Calculated properties

GeNb4Te8 [Imm2, #44], (001) face / r²SCAN / surface energy per unit area: 0.30 J/m²
Ti2MnNiSi2 (titanium manganese nickel silicide) [P2_1/m, #11], (101) face / r²SCAN+rVV10 / surface energy per unit area: 2.68 J/m²
SrTh2H6 (strontium thorium hydride) [Immm, #71], (031) face / r²SCAN / surface energy per unit area: 0.85 J/m²
Mg3MoN4 [P-1], (102) surface / r²SCAN / surface energy per unit area: 1.27 J/m²
MnCo3NiAl4 [Cmmm], (100) surface / r²SCAN / surface energy per unit area: 2.04 J/m²
LiNbO3-type zinc metastannate, (11-26) face / r²SCAN (remark: may be polar) / surface energy per unit area: 1.64 J/m²
RbCdInBi2 [P21/m], (001) surface / r²SCAN+rVV10 / surface energy per unit area: 0.37 J/m²
CaLa3NiPd11 [Fmm2], (120) surface, no spin / r²SCAN / surface energy per unit area: 1.14 J/m²
KCu2F6 (potassium copper fluoride) [Ima2, #46], (031) face / r²SCAN+rVV10 (remark: perhaps lowered by a distortion) / surface energy per unit area: 0.60 J/m²
Fe15Pd [Pm-3m], (111) surface / r²SCAN / surface energy per unit area: 2.67 J/m²
Ca4MgPtSi2 (calcium magnesium platinum silicide) [I4/mcm, #140], (411) face / r²SCAN / surface energy per unit area: 0.93 J/m²
ZnZrN2 (zinc zirconium nitride) [Pna2_1, #33], (110) face / r²SCAN (remark: may be polar) / surface energy per unit area: 1.68 J/m²
Ag2CrCO2F6 [P-1], (011) surface / r²SCAN / surface energy per unit area: 0.13 J/m²
Ti8Fe16AlSi7 (titanium iron aluminum silicide) [Fm-3m, #225], (100) face, non-spin-polarized / r²SCAN / surface energy per unit area: 3.49 J/m²
CdTeO2F2 [Cmcm, #63], (111) face / r²SCAN / surface energy per unit area: 0.53 J/m²
Fe6AlSi [P4/mmm], (100) surface / r²SCAN / surface energy per unit area: 2.11 J/m²